Simulation summary

U3NiO10 [P-1, triclinic] was studied in r2SCAN+U, where its Ni 3d orbital occupancy per atom equals 8.1, its VBM-referenced center of mass of the occupied Ni 3d partial DOS equals -2.44 eV, its U 6d orbital occupancy per atom equals 1.6, its VBM-referenced center of mass of the occupied U 6d partial DOS equals -3.57 eV, its U 5f orbital occupancy per atom equals 2.4 and its VBM-referenced center of mass of the occupied U 5f partial DOS equals -2.19 eV.
Within r2SCAN+U, Ce2SrRb3O6 [C2/m, monoclinic] is found to have a DOS at E_F of 0.73 per eV per atom.
Within r2SCAN, Ga2CuRu [Cmme, orthorhombic] is found to have a Ru 4d orbital occupancy per atom of 7.5, a mean energy of the filled ruthenium 4d states measured from the Fermi level of -2.22 eV, a Cu 3d orbital occupancy per atom of 9.7, a mean energy of the filled copper 3d states measured from the Fermi level of -3.09 eV, a Ga 4s orbital occupancy per atom of 1.0 and a mean energy of the filled gallium 4s states measured from the Fermi level of -7.05 eV.
C10H20O3S2 [P-1, triclinic] was studied in r2SCAN+rVV10 shifted to the HSE06 gap, where its 589 nm refractive index for polarization 32° off the c-axis equals 1.64, its index of refraction at 589 nm along a principal axis tilted 18° from b equals 1.68 and its refractive index at 589 nm in a direction 42° from the a axis equals 1.72.
Al2GaPd8 [C2/m, monoclinic] was studied in r2SCAN, where its ε′(633 nm) equals -6.5 and its ε_2 at 633 nm equals 17.
PmNdO2S [P3m1, trigonal] was studied in r2SCAN, where its effective mass of electrons equals 0.66 m_e.
Within r2SCAN+U+rVV10, TcCoCl6 [C2/m, monoclinic] is found to have an effective mass of electrons of 33.00 m_e.
SnGaNi2La [P4/nmm, tetragonal] was studied in r2SCAN, where its calculated electronic band gap E_g with SOC included equals 0.00 eV.
Sc2La2Si2O [I4/mmm, tetragonal] was studied in r2SCAN, where its La 5d orbital occupancy per atom equals 2.1, its mean energy of the filled lanthanum 5d states measured from the Fermi level equals -2.04 eV, its La 4f orbital occupancy per atom equals 0.1, its mean energy of the filled lanthanum 4f states measured from the Fermi level equals -1.54 eV, its Sc 3d orbital occupancy per atom equals 1.7 and its mean energy of the filled scandium 3d states measured from the Fermi level equals -2.96 eV.
Zn2SnGeN4 [I-4] was studied in r2SCAN shifted to the HSE06 gap, where its RI at 589 nm (polarization ⊥ c) equals 2.68 and its refractive index n_c at 589 nm equals 2.69.
Ga2Ru3W [P4/mmm, tetragonal] was studied in r2SCAN, where its V/N equals 13.9 Å³ per atom.
Within r2SCAN+rVV10, TlKTeSe4 [Cm, monoclinic] is found to have a main component V_zz of the EFG tensor at Te of -101 ×10²¹ V/m² and a Te quadrupolar asymmetry parameter η_Q of 0.02.
AlGaMgTe3Se [P1, triclinic] was studied in r2SCAN+rVV10, where its band gap pressure coefficient equals -58.4 meV/GPa, its calculated dE_g/d ln V equals 1.95 eV, its calculated derivative of the smallest direct gap with respect to ln V equals -1.68 eV and its bulk modulus equals 33.4 GPa.
Within r2SCAN, GaAuMgCa [C2/m, monoclinic] is found to have a distance between nearest gallium atoms of 2.68 Å, a nearest-neighbour bond length d(Au–Ga) of 2.69 Å, a nearest-neighbour bond length d(Mg–Au) of 2.75 Å and a nearest-neighbour bond length d(Ca–Au) of 3.01 Å.
Within r2SCAN, Ag4La2Ca3 [P-3m1, trigonal] is found to have a magnetization M of 0.11 Bohr magnetons per atom.
Within HSE06, C18H22NiO14 [P-1, triclinic] is found to have a calculated electronic band gap of 3.91 eV.
SrCa2IrO5 [Immm] was studied in r2SCAN, where its V/N equals 13.5 Å³ per atom.
Within r2SCAN, Zr6AuIn [Pm-3] is found to have a DOS at E_F of 0.89 per eV per atom.
Ba2MgPd3As4 [P-4m2] was studied in r2SCAN, where its absolute value of eQV_zz/h at the magnesium nucleus equals 0.920 MHz and its frequency of the uppermost Mg NQR line equals 0.276 MHz.
Within r2SCAN+rVV10 shifted to the HSE06 gap, KCrP2Se2S5 [C2] is found to have a long-wavelength refractive index of 2.39, an optical permittivity ε_opt of 5.69, an optical constant n at 589 nm of 2.55, an optical birefringence (λ → ∞) of 0.162, an optical birefringence at 589 nm of 0.221 and an Abbe value of 9.2.
Within r2SCAN, Ta2O5 [Cmcm, orthorhombic] is found to have an electron m* (∥ a) of 0.47 m_e, an electron mass parallel to the c-axis of 2.7 m_e and an electron effective mass along b of 4.5 m_e.
Within HSE06, C7H7BrO [P2_1, monoclinic] is found to have a calculated electronic band gap of 4.53 eV.
IrRh2V [Cmcm, orthorhombic] was studied in r2SCAN, where its DOS at E_F equals 0.48 per eV per atom.
C18H20 [P2_1/c, monoclinic] was studied in r2SCAN+rVV10 shifted to the HSE06 gap, where its long-wavelength refractive index equals 1.76, its optical permittivity ε_opt equals 3.10, its optical constant n at 589 nm equals 1.80, its optical birefringence (λ → ∞) equals 0.125, its optical birefringence at 589 nm equals 0.138 and its Abbe value equals 28.
AgIr2Sc4 [R-3m, rhombohedral] was studied in r2SCAN, where its mean ε2 over 800–2500 nm (interband only, no Drude term) equals 22.
Within r2SCAN+rVV10, the 121Sb Mössbauer resonance in In4CdSb4S [R3m, rhombohedral] is found to have a mean isomer shift δ with respect to InSb of 0.55 mm/s.
Within r2SCAN, Cu2Fe2La3Si4 [Immm, orthorhombic] is found to have a resistivity–mean free path product along the worst axis of 54.2 ×10⁻¹⁶ Ω m².
Hg2LiKCl6 [R-3, rhombohedral] was studied in r2SCAN+rVV10, where its mean Bader effective charge Q_B of K equals 0.88 e, its mean Bader effective charge Q_B of Li equals 0.91 e, its mean Bader effective charge Q_B of Hg equals 0.94 e and its mean Bader effective charge Q_B of Cl equals -0.61 e.
Cu2CeLaO2Se2 [P4mm, tetragonal] was studied in r2SCAN, where its net magnetization equals 0.081 T.
EuCr2As2 [I4/mmm] was studied in r2SCAN, where its CIELAB lightness L* equals 65, its CIE a* equals 1, its b* coordinate in CIELAB colour space equals -2 and its CIE 1976 a,b chroma equals 2.
C3H7CoNO7 [P2_12_12_1, orthorhombic] was studied in r2SCAN+U+rVV10, where its C 2p orbital occupancy per atom equals 1.9, its VBM-referenced center of mass of the occupied C 2p partial DOS equals -6.57 eV, its O 2p orbital occupancy per atom equals 4.7 and its VBM-referenced center of mass of the occupied O 2p partial DOS equals -3.92 eV.
Within r2SCAN, Fe4LaSi4 [I4/m, tetragonal] is found to have a slope of ln(magnetic moment) vs. ln(volume) of 1.53 and a bulk modulus of 116 GPa.